1. W2Ga5 (P4/mbm), (100) surface, 13.6 Å film: DFT (PBE) electronic density of states near the Fermi level (within about 0.2 eV) 0.529 states/eV per atom
2. Ta, (111) thin film, about 10 Å thick: LDA (VWN) electronic density of states near the Fermi level (within about 0.2 eV) 1.162 states/eV per atom
3. La3Sc(100) surface (Imm2, #44), 7.2 Å film: r2SCAN+D3(BJ)-ATM electronic density of states near the Fermi level (within about 0.2 eV) 1.514 states/eV per atom
4. Al4Ti(001) surface (C2/m, #12), 10.2 Å film: WC electronic density of states near the Fermi level (within about 0.2 eV) 0.647 states/eV per atom
5. C38-type AlGeMn(100) surface, 9.6 Å film: DFT (PBEsol) electronic density of states near the Fermi level (within about 0.2 eV) 0.564 states/eV per atom, DOS spin polarization near EF -15.21 %, largest local magnetic moment (spin contribution) 2.519 Bohr magnetons
6. AgIn (P-6m2), (11-20) surface, 8.1 Å film: DFT (r2SCAN) (remark: doubtful) electronic density of states near the Fermi level (within about 0.2 eV) 0.250 states/eV per atom
7. BiLa4Sb (I4mm, #107): DFT (PBE) electronic density of states near the Fermi level (within about 0.2 eV) 1.405 states/eV per atom, G_VRH 27.65 GPa, aggregate Young's modulus Y (VRH) 69.85 GPa, elastic stiffness coefficient c11 76.43 GPa, elastic stiffness coefficient c12 31.56 GPa, elastic stiffness coefficient c13 32.12 GPa
8. RuNiAl2 (P4/mmm), (110) surface, 6.3 Å film: DFT-LDA electronic density of states near the Fermi level (within about 0.2 eV) 0.490 states/eV per atom